Calculated properties

r2SCAN meta-GGA predicts that BaPd₄Bi₂ (space group I4/mcm) has a mass density of 10.35 g/cc, a decomposition energy (negative if stable) of 13 meV atom⁻¹, an E_coh per atom of 3.79 eV/atom and a total DOS at the Fermi energy of 0.57 per eV per atom.
r2SCAN meta-GGA predicts that CaHf2P3 (space group P-3m1) has a mass density of 6.86 g/cc, a decomposition energy (negative if stable) of -1 meV atom⁻¹, an E_coh per atom of 5.61 eV/atom and a total DOS at the Fermi energy of 0.23 per eV per atom.
strained cells' stresses (r2SCAN+rVV10) gives Zn₃BeS₄ (space group R3m) a longitudinal elastic constant supplied to AMSET of 137 GPa.
Boltzmann equation in r2SCAN predicts that MgZn3Te4 (space group I-42m) has a coherence fraction κC/(κP + κC) at 300 K from r2SCAN BTE calculations of 0.86 %, a ratio of maximum to minimum directional lattice thermal conductivity at 300 K from the Boltzmann transport equation with the r2SCAN functional of 1.06, a lowest directional κL at 300 K (r2SCAN) of 12.0 W m⁻¹ K⁻¹, a mean relative phonon linewidth at 300 K (BTE, r2SCAN) of 0.99 % and a κl,avg (300 K, phonon BTE, r2SCAN) of 12.45 W m⁻¹ K⁻¹.
r2SCAN+rVV10 predicts that Bi₄O₅I₂ (space group P2₁/c) has a mass density of 7.28 g/cc, a decomposition energy (negative if stable) of 74 meV atom⁻¹ and an E_coh per atom of 3.66 eV/atom.
r2SCAN+rVV10 predicts that Ni₃Bi₂S₂ (space group C2/m) has a ΔEf of -0.33 eV/atom.
r2SCAN, with HSE06's ε∞ predicts that MgVO₃ (space group Cmcm) has a total (electronic + ionic) dielectric constant of 5.9.
HSE06 hybrid DFT gives Cu2InBS4 (space group I-42m) a theoretical direct band gap of 1.40 eV and a theoretical electronic band gap Eg with SOC included of 1.40 eV.
r2SCAN meta-GGA gives LiMgCr4Se8 (space group F-43m) a mass density of 4.81 g/cc, a decomposition energy (negative if stable) of 19 meV atom⁻¹, an E_coh per atom of 3.64 eV/atom and a total DOS at the Fermi energy of 0.43 per eV per atom.
r2SCAN with the coupling to phonons predicts that LaPd₅ (space group P6/mmm) has a Sommerfeld coefficient γ (r2SCAN, SOC-corrected where applicable) of 28.18 mJ/(mol K²).
r2SCAN meta-GGA gives LaBiSe (space group P4/nmm) a ΔEf of -1.66 eV/atom.
HSE06 hybrid DFT gives In₂AsP (space group P4̄m2) a theoretical direct band gap of 0.89 eV.
Boltzmann equation in r2SCAN+rVV10 predicts that HgCd₃S₄ (space group P4̄3m) has a coherence fraction κC/(κP + κC) at 300 K from r2SCAN BTE calculations of 5.93 %, a ratio of maximum to minimum directional lattice thermal conductivity at 300 K from the Boltzmann transport equation with the r2SCAN functional of 1.00, a lattice thermal conductivity along the least conductive direction at 300 K (BTE, r2SCAN) of 2.01 W m⁻¹ K⁻¹, a mean relative phonon linewidth at 300 K (BTE, r2SCAN) of 2.54 % and an average κ_lat (r2SCAN+vdW, 300 K) of 2.01 W m⁻¹ K⁻¹.
r2SCAN meta-GGA gives HfTiC₂ (space group R3̄m) a V/N of 11.3 Å3/atom.
r2SCAN meta-GGA predicts that K₃AuTe (space group Cmcm) has a ΔEf of -0.83 eV/atom.
DFT (PBEsol) predicts that CaNb2Tc3 (space group P4/mmm) has a net magnetic moment μ of 0.00 μ_B/atom.